{"formula": "orthorhombic ordered Hf0.5Zr0.5Ni", "sg": "Amm2", "xc": "r2SCAN", "mean energy of a set of vacancies [eV]": 2.26}
{"formula": "orthorhombic TiTa3Si2", "sg": "Cmmm", "xc": "r2SCAN", "mean energy of a set of vacancies [eV]": 2.83}